Computed values

crystal  space group  functional  net magnetization [μB per atom]
Mn3VI8  R-3m  r2SCAN+U+rVV10  0.00
CuTa2S6  C2/m  r2SCAN+rVV10  0.00
CeIn3  Pm-3m  r2SCAN  0.00
La4CoNi3  Pmm2  r2SCAN  0.00
Ca5MnCl12  C2/m  r2SCAN+U+rVV10  0.28
Sc4CoAu  C2/c  r2SCAN  0.00
GdScO3 (gadolinium scandate)  R-3c  r2SCAN  0.00
Co5Sn7  I4mm  r2SCAN  0.00
Ca2MgRuO6  P21/c  r2SCAN  0.20
Heusler Ru2MnSi  -  r2SCAN  0.00
Rb3LiCu2Br8  P-3m1  r2SCAN+rVV10  0.14
Fe6CoPd  R-3m  r2SCAN  2.38
MnIn2F4  I4/mmm  r2SCAN+U  0.00
Hf2Co5ZnB2  P4/mbm  r2SCAN  0.00
Mg9V10O24  P-1  r2SCAN+U  0.00
Fe5NiPt6  Cmmm  r2SCAN  1.64
Li4Ni3Mn(PO4)4  Pm  r2SCAN+U  0.11
CaCe3P4  Cmmm  r2SCAN  0.25
Co2Ni5Pd2  C2/m  r2SCAN  0.90
LiCuScF6  P42nm  r2SCAN+U  0.00
Hf2TaCo2  Immm  r2SCAN  0.00
Ca2YRuO6  P21/c  r2SCAN  0.00
brownmillerite La2Co2O5  -  r2SCAN+U  0.00
La2CuIn  P4/mmm  r2SCAN  0.13